Q: What does MEAM (force field) give for Ag7Cu (R-3m)?
A: The G$_{Hill}$ is 35.40 GPa, the Hill-averaged Young's modulus is 96.25 GPa, the C$_{11}$ is 171.3 GPa, the C$_{12}$ is 88.47 GPa, the C$_{13}$ is 79.54 GPa and the C$_{33}$ is 188.8 GPa.

Q: What does PET-OMat-S (machine-learned potential) give for ZnHg2S2Se (Cmc21)?
A: The G$_{Hill}$ is 19.06 GPa, the Hill-averaged Young's modulus is 50.86 GPa, the Poisson's ratio ν$_{H}$ in the Hill approximation is 0.334, the longitudinal wave velocity of the polycrystalline aggregate is 3.414 km/s, the aggregate shear-wave velocity V$_{S}$ is 1.704 km/s and the elastic Debye temperature θ$_{D}$ is 192.9 K.

Task: estimate the MACE-MPA-0 (machine-learned potential) result for CuSiP$_{2}$ (Ima2, no. 46).
Answer: G$_{Hill}$ 24.39 GPa, Hill-averaged Young's modulus 67.12 GPa, Poisson's ratio ν$_{H}$ in the Hill approximation 0.376, longitudinal wave velocity of the polycrystalline aggregate 5.885 km/s, aggregate shear-wave velocity V$_{S}$ 2.622 km/s and elastic Debye temperature θ$_{D}$ 336.3 K

Task: estimate the SevenNet-l3i5 (machine-learned potential) result for IrNiCoCu (P3m1, no. 156).
Answer: G$_{Hill}$ 59.12 GPa, Hill-averaged Young's modulus 161.5 GPa, C$_{11}$ 331.4 GPa, C$_{12}$ 192.0 GPa, C$_{13}$ 136.5 GPa and C$_{33}$ 248.8 GPa

Q: What does PET-OMat-S (machine-learned potential) give for TaTi$_{3}$Al$_{8}$ (Cm, no. 8)?
A: The G$_{Hill}$ is 74.45 GPa, the Hill-averaged Young's modulus is 182.8 GPa, the Poisson's ratio ν$_{H}$ in the Hill approximation is 0.228, the longitudinal wave velocity of the polycrystalline aggregate is 6.718 km/s, the aggregate shear-wave velocity V$_{S}$ is 3.988 km/s and the elastic Debye temperature θ$_{D}$ is 522.0 K.

Q: What does PET-OMat-S (machine-learned potential) give for HfMnPt$_{2}$ (P4/mmm, no. 123)?
A: The G$_{Hill}$ is 80.29 GPa, the Hill-averaged Young's modulus is 204.2 GPa, the C$_{11}$ is 202.4 GPa, the C$_{12}$ is 93.00 GPa, the C$_{13}$ is 122.8 GPa and the C$_{33}$ is 297.9 GPa.

Task: estimate the DFT (PBEsol) result for In$_{3}$AlAs$_{2}$Sb$_{2}$ (Pmm2, no. 25).
Answer: G$_{Hill}$ 24.80 GPa, Hill-averaged Young's modulus 64.11 GPa, Poisson's ratio ν$_{H}$ in the Hill approximation 0.292, Vickers hardness (empirical model) 3.745 GPa, longitudinal wave velocity of the polycrystalline aggregate 3.990 km/s and aggregate shear-wave velocity V$_{S}$ 2.161 km/s

Task: estimate the DFT (PBEsol) result for BeZn$_{3}$Te$_{4}$ (I$\bar{4}$2m, no. 121).
Answer: G$_{Hill}$ 27.44 GPa, Hill-averaged Young's modulus 70.21 GPa, C$_{11}$ 77.99 GPa, C$_{12}$ 40.99 GPa and C$_{13}$ 40.80 GPa

Q: What does PET-OMat-S (machine-learned potential) give for MgZrPdZn (F-43m)?
A: The G$_{Hill}$ is 40.97 GPa, the Hill-averaged Young's modulus is 108.5 GPa, the C$_{11}$ is 135.1 GPa, the C$_{12}$ is 86.28 GPa, the C$_{44}$ is 57.95 GPa and the Poisson's ratio ν$_{H}$ in the Hill approximation is 0.324.

Task: estimate the MACE-MPA-0 (machine-learned potential) result for SrSnTeO$_{6}$ (P312, no. 149).
Answer: G$_{Hill}$ 42.30 GPa, Hill-averaged Young's modulus 108.8 GPa, C$_{11}$ 197.2 GPa, C$_{12}$ 89.57 GPa, C$_{13}$ 39.33 GPa and C$_{33}$ 99.36 GPa

Task: estimate the SG4 result for Zn$_{3}$Hg$_{3}$Se$_{5}$Te (P3m1, no. 156).
Answer: G$_{Hill}$ 17.40 GPa, Hill-averaged Young's modulus 47.06 GPa, C$_{11}$ 76.56 GPa, C$_{12}$ 38.86 GPa, C$_{13}$ 38.26 GPa and C$_{33}$ 96.35 GPa

Q: What does PET-MAD-S 1.6 (machine-learned potential) give for Nb$_{2}$Au$_{4}$Cd$_{3}$ (P$\bar{3}$m1, no. 164)?
A: The G$_{Hill}$ is 30.03 GPa, the Hill-averaged Young's modulus is 83.30 GPa, the C$_{11}$ is 201.6 GPa, the C$_{12}$ is 106.6 GPa, the C$_{13}$ is 84.23 GPa and the C$_{33}$ is 164.2 GPa.

Task: estimate the PET-OMat-S (machine-learned potential) result for CrPt3 (Pmmn) (remark: not the ground state).
Answer: G$_{Hill}$ 59.61 GPa, Hill-averaged Young's modulus 156.2 GPa, Poisson's ratio ν$_{H}$ in the Hill approximation 0.310, longitudinal wave velocity of the polycrystalline aggregate 3.497 km/s, aggregate shear-wave velocity V$_{S}$ 1.834 km/s and elastic Debye temperature θ$_{D}$ 248.1 K

Q: What does r2SCAN meta-GGA give for GaBSb2 (P-4m2)?
A: The G$_{Hill}$ is 51.00 GPa, the Hill-averaged Young's modulus is 124.0 GPa, the C$_{11}$ is 146.1 GPa, the C$_{12}$ is 22.38 GPa, the C$_{13}$ is 45.59 GPa and the C$_{33}$ is 134.3 GPa.

Task: estimate the PET-OMat-S (machine-learned potential) result for Mn$_{6}$CoPtNi$_{4}$ (Amm2, no. 38).
Answer: G$_{Hill}$ 55.75 GPa, Hill-averaged Young's modulus 150.8 GPa, Poisson's ratio ν$_{H}$ in the Hill approximation 0.353, longitudinal wave velocity of the polycrystalline aggregate 5.254 km/s, aggregate shear-wave velocity V$_{S}$ 2.505 km/s and elastic Debye temperature θ$_{D}$ 359.1 K

Q: What does r2SCAN meta-GGA give for IrSbTe (Pmn2$_{1}$, no. 31) (using the IrAsTe cell parameters)?
A: The G$_{Hill}$ is 90.71 GPa, the Hill-averaged Young's modulus is 239.1 GPa, the Poisson's ratio ν$_{H}$ in the Hill approximation is 0.318, the longitudinal wave velocity of the polycrystalline aggregate is 5.361 km/s and the aggregate shear-wave velocity V$_{S}$ is 2.770 km/s.